Calculated properties

Sc$_2$InAlGaN$_5$ in No. 44 by LDA (remark: doubtful: it includes the strain energy of another functional's geometry) → E$_{mix}$ (ref. Sc$_2$InAl$_2$N$_5$ and Sc$_2$InGa$_2$N$_5$, both Imm2) 3.632 meV per atom